Computed values

BaCaPt2Ga2 [P-3m1]
functional: r2SCAN meta-GGA
lattice parameter a: 4.398 Å
unit-cell parameter c: 8.411 Å

Pt2Al3 [P-3m1, No. 164], Al-site Pb (11-fold site), sublattice concentration 1/27
functional: r2SCAN meta-GGA
lattice parameter a: 4.237 Å
unit-cell parameter c: 5.209 Å
average bond length at the dopant site (11 nearest neighbors): 2.934 Å
per-atom volume change ΔV/V0: 1.626 %

KAuC2 [P4/mmm, No. 123]
functional: r2SCAN meta-GGA
lattice parameter a: 4.252 Å
unit-cell parameter c: 5.193 Å

PdCu5 [Cmmm, No. 65]
functional: r2SCAN meta-GGA
lattice parameter a: 3.689 Å
b lattice parameter: 10.71 Å
unit-cell parameter c: 3.664 Å

α-NiMoO4 [C2/m], Ta substituting for Mo (site 1 of 2), 1 in 4
functional: r2SCAN meta-GGA
lattice parameter a: 9.473 Å
b lattice parameter: 8.746 Å
unit-cell parameter c: 7.671 Å
average bond length at the dopant site (4 nearest neighbors): 1.900 Å
per-atom volume change ΔV/V0: -0.377 %

SnGe3 [P-1, No. 2], Sn-site P (next to 2 Ge and 2 Sn), sublattice concentration 1/8
functional: DFT (PBEsol)
lattice parameter a: 4.155 Å
b lattice parameter: 7.185 Å
unit-cell parameter c: 14.38 Å
average bond length at the dopant site (4 nearest neighbors): 2.521 Å
per-atom volume change ΔV/V0: -1.326 %

Ca4Bi2O [I4/mmm], Ge substituting for Bi, 1 in 10
functional: r2SCAN meta-GGA
lattice parameter a: 4.709 Å
unit-cell parameter c: 16.52 Å
average bond length at the dopant site (9 nearest neighbors): 3.184 Å
per-atom volume change ΔV/V0: -1.082 %

TaCu2 [P6/mmm, No. 191], Ta-site Hf, sublattice concentration 1/12
functional: r2SCAN meta-GGA
lattice parameter a: 4.245 Å
unit-cell parameter c: 2.605 Å
average bond length at the dopant site (14 nearest neighbors): 2.774 Å
per-atom volume change ΔV/V0: 0.669 %

HgZn4SeTe4 [R3m, No. 160]
functional: r2SCAN meta-GGA
lattice parameter a: 4.322 Å
unit-cell parameter c: 53.16 Å

Ta4Nb2C3 [P3m1, No. 156]
functional: r2SCAN meta-GGA
lattice parameter a: 3.118 Å
unit-cell parameter c: 14.86 Å

Mg4Al7Ge [C2], middle pair
functional: r2SCAN meta-GGA
lattice parameter a: 5.921 Å
b lattice parameter: 24.57 Å
unit-cell parameter c: 5.923 Å
minimum Ge–Ge separation: 4.109 Å

Mg3RhPd2Ga3 [P-62m, No. 189], Mg-site Sn, sublattice concentration 1/9
functional: r2SCAN meta-GGA
lattice parameter a: 7.332 Å
unit-cell parameter c: 3.136 Å
average bond length at the dopant site (13 nearest neighbors): 2.940 Å
per-atom volume change ΔV/V0: 0.976 %

Ag9In5 [P3m1, No. 156], In-site Al (site 2 of 5), dopant: Al, 6.67%
functional: r2SCAN meta-GGA
lattice parameter a: 3.036 Å
unit-cell parameter c: 35.23 Å
average bond length at the dopant site (9 nearest neighbors): 2.961 Å
per-atom volume change ΔV/V0: -0.827 %

HfZr3S4Se4 [P1, No. 1], S-site Bi (site 2 of 4), sublattice concentration 1/8
functional: r2SCAN+D3(BJ)
lattice parameter a: 3.731 Å
b lattice parameter: 6.391 Å
unit-cell parameter c: 13.02 Å
average bond length at the dopant site (3 nearest neighbors): 3.063 Å
per-atom volume change ΔV/V0: 2.461 %

KHBr2 [I4/mcm], S substituting for Br, 1 in 16
functional: HSE06 hybrid DFT
lattice parameter a: 7.400 Å
unit-cell parameter c: 8.519 Å
mean dopant–nearest-neighbour distance: 1.372 Å
per-atom volume change ΔV/V0: 0.918 %

CoCu2Al3 [P3m1, No. 156]
functional: r2SCAN meta-GGA
lattice parameter a: 2.720 Å
unit-cell parameter c: 12.20 Å